Formula & Case & Functional & Remark & E_seg relative to a substitutional site in bulk Cu (negative if bound) [eV] \\
\hline
fcc Cu Σ7 (321)[1̄11] symmetrical tilt boundary containing Mn & X_Cu substitutional at the GB, distance to GB plane 1.8 Å, one X atom per 0.96 nm² & r²SCAN & this method missed its lab check & -0.20 \\